Calculated properties

With r²SCAN, we obtain for Zr2SeTe3 (P3m1) a calculated VBM–CBM gap of 0.00 eV.

Calculations on a two-dimensional crystal of Bi2Te3 (two layers, parallel, Te over a deeper Te) with PBE+D3(BJ) yield a conduction band minimum below the vacuum level of 4.39 eV.

With PBEsol+D3(BJ)+SOC, we obtain for a two-dimensional crystal of CuI (two layers, parallel, I over Cu) a conduction band minimum below the vacuum level of 2.92 eV.

Calculations on Co2AuZn (C2/m) with SCAN yield a net spin moment of 0.87 μB per atom.

With rVV10, we obtain for a two-dimensional crystal of GaInS2 (remark: doubtful) an IP of 6.62 eV.

With r²SCAN, we obtain for Mg2ZnCdHg2Te6 (Pmn21) (2 + 2 superlattice) a volumetric mass density of 5.727 g/cm³, an average nearest-neighbor distance ⟨dNN⟩ of 2.763 Å, a lattice parameter a of 4.571 Å, a b lattice parameter of 9.194 Å, a lattice parameter c of 19.23 Å and an average bond length from Cd to its 4 closest atoms of 2.834 Å.

With PBEsol, we obtain for AgLiF (C2/m) (2 + 2 superlattice) an average bond length from Ag to its 3 closest atoms of 2.700 Å and an average bond length from Li to its 3 closest atoms of 1.872 Å.

Calculations on Fe2CoPt3Ni2 (Pmm2) with rSCAN yield an electronic DOS in a window of about ±0.4 eV centered on the Fermi energy of 0.513 states/eV per atom, a spin polarisation near the Fermi level of -45.58 % and a largest atomic spin magnetic moment of 3.349 Bohr magnetons.

Calculations on Ni2Pt2Co (R3m) with PET-OMat-S (machine-learned potential) yield a Voigt–Reuss–Hill shear modulus of 94.80 GPa, a Young's modulus (Voigt–Reuss–Hill average) of 247.5 GPa, an elastic constant C11 of 371.6 GPa, an elastic constant C12 of 153.5 GPa, an elastic constant C13 of 125.4 GPa and an elastic constant C33 of 358.3 GPa.

Calculations on SnInAu3Ag3 (P3m1) (2 + 2 superlattice) with PBEsol yield a calculated VBM–CBM gap of 0.00 eV.

With PBE, we obtain for FeCrCN (P3m1) (4 + 4 superlattice) a volumetric mass density of 5.711 g/cm³, an average nearest-neighbor distance ⟨dNN⟩ of 1.931 Å, a lattice parameter a of 3.343 Å, a lattice parameter c of 16.09 Å, an average bond length from N to its 4 closest atoms of 1.949 Å and an average bond length from C to its 4 closest atoms of 1.937 Å.

Calculations on Bi4Sn4AuPd (P2221) (2 + 2 superlattice) with PBEsol yield an electronic DOS in a window of about ±0.4 eV centered on the Fermi energy of 0.454 states/eV per atom.

With PBE, we obtain for Nb5TaN6 (P-62m) an electronic DOS in a window of about ±0.4 eV centered on the Fermi energy of 0.197 states/eV per atom.

With PBE, we obtain for InSc2N3 (Immm) a lattice parameter a of 3.253 Å, a b lattice parameter of 4.589 Å, a lattice parameter c of 9.687 Å, a volumetric mass density of 5.667 g/cm³, an average nearest-neighbor distance ⟨dNN⟩ of 2.248 Å and an average bond length from In to its 6 closest atoms of 2.336 Å.

With MACE-MPA-0 (machine-learned potential), we obtain for Zn3Hg2CdSe3S3 (Cm) (2 + 2 superlattice) a cell volume per atom of 25.2 Å^3/atom.

Calculations on GaAlN2 (P-6m2) (1 + 1 superlattice) with GLLB-SC yield a me* of 0.22 m_0.

Calculations on Li2Rb2SeS (P4mm) (1 + 1 superlattice) with PET-OMat-S (machine-learned potential) yield a cell volume per atom of 25.7 Å^3/atom.

Calculations on ZrPdSi2 (Pmn21) with PET-OMAD-S (machine-learned potential) yield a cell volume per atom of 15.4 Å^3/atom.

Calculations on PbSnSi2CGe3 (Pmm2) (1 + 1 superlattice) with SCAN yield a ΔHf of 0.35 eV per atom.

Calculations on a two-dimensional crystal of Zn2PI (two layers, parallel, I over P) with PET-MAD-S 1.6+D3(BJ) (machine-learned potential) yield a binding energy per unit area between the two layers of 0.231 J/m^2.

Calculations on Mo6SiGe (F4132) (2 + 2 superlattice) with LDA yield a cell volume per atom of 14.4 Å^3/atom.

With rev-vdW-DF2, we obtain for a two-dimensional crystal of SnSSe (two layers, parallel, Se over Sn) a binding energy per unit area between the two layers of 0.240 J/m^2.

With r2SCAN+D3(BJ), we obtain for LiAgTi2 (P4mm) a cell volume per atom of 16.6 Å^3/atom.

Calculations on RuFeSiP (Pm) (1 + 1 superlattice) with PBEsol yield a net spin moment of 0.10 μB per atom.

Calculations on a two-dimensional crystal of GaInSSe with r2SCAN+D3(BJ) (remark: doubtful: it includes the strain energy of another functional's geometry) yield a ΔHf of -0.67 eV per atom.

Calculations on Al2AsP (R3m) (1 + 1 superlattice) with SevenNet-0 (machine-learned potential) yield a Debye temperature from elastic constants of 411.8 K.

Calculations on GaSbAl2N2As2 (P3m1) (1 + 1 superlattice) with PBE yield an electronic DOS in a window of about ±0.4 eV centered on the Fermi energy of 0.133 states/eV per atom.

With PBE, we obtain for ZrHfO4 (Pmma) (2 + 2 superlattice) a cell volume per atom of 14.4 Å^3/atom.

With optB88-vdW, we obtain for MoZr2HfC2N2 (Cm) (1 + 1 superlattice) a ΔHf of -0.99 eV per atom.

Calculations on WS2 (P63/mmc) with revPBE yield a me* of 0.51 m_0.

Calculations on CrFeC2 (P-6m2) with PBE yield a cell volume per atom of 9.6 Å^3/atom.

Calculations on Al2Ga2SbAs3 (P3m1) (4 + 4 superlattice) with GFN1-xTB (tight binding) yield a cell volume per atom of 23.9 Å^3/atom.